DFT results

At the DFT-PBEsol level, R-Nb₂O₅ (C2/m, no. 12) (+2% strain along [010], no Poisson relaxation) shows a static dielectric constant ε0 of 32.4. As measured, unstrained Nb2O5 (amorphous) has a static permittivity of 40.